DFT results

r2SCAN+rVV10 gives C<sub>19</sub>H<sub>18</sub>OS (P-1, #2) an E<sub>hull</sub> of 150 meV atom⁻¹, a crystal binding energy relative to isolated atoms of 5.05 eV atom⁻¹ and a mass per unit volume of 1.36 g/cm3.
HSE06 gives ScNaK<sub>2</sub>Br<sub>6</sub> (P2<sub>1</sub>/c, #14) a calculated E<sub>g</sub>^dir of 4.78 eV, a calculated SOC-corrected band gap of 4.61 eV and a calculated lowest direct energy gap with spin–orbit effects of 4.61 eV.
r2SCAN+U gives SrAcNiO4 (I4mm) a magnetic polarization J of 0.12 T and a spin polarization P at the Fermi energy of 100 %.
r2SCAN predicts that FeNi2Pt6 (Fmmm) has a Fe local moment of 3.46 Bohr magnetons and a Ni local moment of 1.02 Bohr magnetons.
r2SCAN+rVV10 predicts that C14H16MnN2O6 (P21/c) has a d<sub>NN</sub>(H–O) of 0.98 Å, a d<sub>NN</sub>(H–C) of 1.08 Å, a d<sub>NN</sub>(C–O) of 1.26 Å, a d<sub>NN</sub>(N–C) of 1.34 Å, a d<sub>NN</sub>(C–C) of 1.39 Å and a d<sub>NN</sub>(Mn–O) of 2.14 Å.
HSE06 predicts that AlSbSe<sub>3</sub> (Cmc2<sub>1</sub>, #36) has a calculated E<sub>g</sub>^dir of 2.15 eV, a calculated SOC-corrected band gap of 1.86 eV and a calculated lowest direct energy gap with spin–orbit effects of 2.04 eV.
HSE06 gives VBaF<sub>5</sub> (C2/c, #15) a largest sphere-integrated V moment magnitude of 1.51 Bohr magnetons.
r2SCAN predicts that Ni<sub>9</sub>Ge<sub>2</sub>Si (P4/mmm, #123) has a Ni-3d N(E<sub>F</sub>) per eV per Ni atom of 0.62, a Ge-4s N(E<sub>F</sub>) per eV per Ge atom of 0.00, a Ge-4p N(E<sub>F</sub>) per eV per Ge atom of 0.059 and a Si-3p N(E<sub>F</sub>) per eV per Si atom of 0.053.